Within rev-vdW-DF2, SiH3SiH2SiH2 on the Si-terminated tetragonal WSi2(112) surface at an initial F coverage of 14.5 atoms/nm² (simulation cell of 1.24 nm² in the surface plane) (remark: the surface itself rearranges; the layer rearranges into a higher form than its reference, and a lower one may exist; the layer has a lower arrangement that the search missed; may include a further rebuilding of the surface) is found to have a d_min(Si_ads-Si_surf) of 2.35 angstrom, a largest Si-H bond length inside the adsorbate of 1.50 angstrom and a silicon–silicon bond length in the adsorbate of 2.35 angstrom. Within rev-vdW-DF2, SiH3SiH2 adsorbed on a silicon-terminated TaSi2(10-12) slab precovered with 15.7 fluorine atoms per nm² (simulation cell of 1.53 nm² in the surface plane) (remark: the surface itself rearranges; the layer rearranges into a lower form than its reference; an adsorbed state may be short-lived; the layer has a lower arrangement that the search missed; the search may have missed a lower arrangement of the layer; may include a further rebuilding of the surface) is found to have a d_min(Si_ads-Si_surf) of 2.41 angstrom, a d(Si–H) in the adsorbate of 1.49 angstrom and a silicon–silicon bond length in the adsorbate of 2.36 angstrom. SiHCl2 adsorbed on a Ni/Si-terminated NiSi(111) slab already carrying 0.6 iPr-dad per nm² (1.54 nm² cell, iPr-dad: 1,4-diisopropyl-1,4-diazabutadiene) was studied in rev-vdW-DF2, where its d_min(Si_ads-Si_surf) equals 2.34 angstrom, its largest Cl-Si bond length inside the adsorbate equals 2.10 angstrom and its d(Si–H) in the adsorbate equals 1.49 angstrom.